Computed values

ErTa₄C₅ (R3̄m) by DFT-r2SCAN → shear modulus of elasticity 208 GPa, Young's modulus 504 GPa
LuAuS₂ (R3̄m) by r²SCAN+rVV10 → shear modulus of elasticity 12 GPa, Young's modulus 34 GPa
α-BiTaO₄ by DFT-r2SCAN → shear modulus of elasticity 49 GPa, Young's modulus 127 GPa
Ni₇Ga₉ (P3̄m1) by DFT-r2SCAN → shear modulus of elasticity 63 GPa, Young's modulus 166 GPa
PrPd₆Si₄ (P6̄m2) by DFT-r2SCAN → shear modulus of elasticity 54 GPa, Young's modulus 147 GPa
Lu2Ge2O7 (P41212) by DFT-r2SCAN → shear modulus of elasticity 69 GPa, Young's modulus 180 GPa
rocksalt HfN (Fm3̄m) by DFT-r2SCAN → shear modulus of elasticity 164.3 GPa, Young's modulus 413 GPa; vs measured: shear modulus 202 GPa (cubic), Young's modulus 498 GPa (rock salt, orientation average from single-crystal elastic constants)
GeF3 (P-1) by DFT-r2SCAN → shear modulus of elasticity 18 GPa, Young's modulus 42 GPa
Cs₂MgH₄ (C2/m) by r²SCAN+rVV10 → shear modulus of elasticity 6.6 GPa, Young's modulus 17 GPa
CaHgOCl₂ (P2₁/m) by r²SCAN+rVV10 → shear modulus of elasticity 14 GPa, Young's modulus 36.8 GPa
GaF3 (R-3c) by DFT-r2SCAN → shear modulus of elasticity 51 GPa, Young's modulus 109 GPa
Pt2CuZn (Fm-3m) by DFT-r2SCAN → shear modulus of elasticity 65 GPa, Young's modulus 175 GPa
GdIr₄B₄ (P4₂/n) by DFT-r2SCAN → shear modulus of elasticity 73.9 GPa, Young's modulus 202 GPa
RbNaO (P63/mmc) by r²SCAN+rVV10 → shear modulus of elasticity 21 GPa, Young's modulus 53 GPa
Y₂BiSc₃O₉ (P6₃cm) by DFT-r2SCAN → shear modulus of elasticity 69 GPa, Young's modulus 179 GPa
YNi₄P₂ (P4₂/mnm) by DFT-r2SCAN → shear modulus of elasticity 85 GPa, Young's modulus 221 GPa